First-principles data

Formula  System  Theory  Remark  Result
amorphous HfO2 surface with an OH density of 6.7 nm⁻²  reaction O-[C3H9Si]* + Y(MeCp)3 → O-Y(MeCp)2* + [C3H9Si]MeCp (Y(MeCp)3 = tris(methylcyclopentadienyl)yttrium) at a full inhibitor layer of (dimethylamino)trimethylsilane (bound by SiMe3(NMe2) + H* → SiC3H9* + C2H7N; 2.5 per nm²), less one molecule per cell,, 1.19 nm² periodic slab model  r2SCAN+rVV10  not checked against measurements; one patch of a glass that a learned potential made  reaction energy with the products still adsorbed, referenced to the separated reactants 0.38 eV; ΔE, separated reactants → separated products 1.04 eV
bare (100) face of TiN  reaction Co(CO)3(NO) → O* + C3CoNO3* at a full inhibitor layer of butanethiol (bound by BuSH → C4H9S* + ½ H2; 5.6 per nm²), 1.78 nm² periodic slab model  optB88-vdW//r2SCAN+rVV10  not checked against measurements; the inhibitors move aside, over an unknown barrier; the reference layer relaxed to a lower form  reaction energy with the products still adsorbed, referenced to the separated reactants 0.75 eV
α-cristobalite SiO2(101) at a coverage of 4.9 Cl nm⁻²  reaction RuO4 → RuO4 (which only trades O with the surface, and is left with no bond to it), 1.63 nm² periodic slab model  HSE06-D3(BJ)//r2SCAN+rVV10  not checked against measurements; a product has no bond to the surface, and might desorb; other bonds change too  reaction energy with the products still adsorbed, referenced to the separated reactants -0.39 eV
bare W(110)  reaction Hf(NMe2)4 → C8H23HfN4* + H* (by C-H scission; Hf(NMe2)4 = tetrakis(dimethylamido)hafnium) at a full inhibitor layer of butanethiol (bound by BuSH → C4H9S* + ½ H2; 6.1 per nm²), less one molecule per cell,, 1.48 nm² cell  r2SCAN+rVV10  not checked against measurements; a product has no bond to the surface, and might desorb; the reference layer relaxed to a lower form  reaction energy with the products still adsorbed, referenced to the separated reactants 0.34 eV
clean (0001) surface of ruthenium  reaction C3H8ClSi* → CH2* + C2H6ClSi* at a full inhibitor layer of chlorotrimethylsilane (bound by SiMe3Cl → SiC3H8Cl* + ½ H2; 2.5 per nm²), 1.57 nm² periodic slab model  r2SCAN+rVV10  this method missed its lab check on layers' densities and losses; some of the layer's molecules broke further as it was packed; the products may lie far above their lowest places  ΔEr (products adsorbed on the surface) -0.30 eV
clean (110) surface of copper  reaction RuO4 → RuO3* + O*, 1.08 nm² periodic slab model  r2SCAN+rVV10  not checked against measurements  annealed-surface reaction energy, separated reactants to adsorbed products -4.88 eV